## La2Y5Hf6N15 in Cm
DFT (r2SCAN) results
volume per atom: 13.8 Å3/atom

## orthorhombic TaNiPd₄Au₄ in Cmmm, no. 65
DFT (PBEsol) results
volume per atom: 15.3 Å3/atom

## tetragonal CaSnN₂ in I4₁/amd, no. 141
hybrid DFT (HSE06) results
volume per atom: 13.2 Å3/atom

## cubic NiCd₄ in Im3̄m, no. 229
revTPSS results
volume per atom: 21.3 Å3/atom